DFT-PBEsol gives LiBiHfTiO6 in R3 (remark: doubtful: the cell and its end members may not have kept one structure) an energy of mixing from LiBiTi2O6 and LiBiHf2O6 in the R3 structure of 10.39 meV/atom.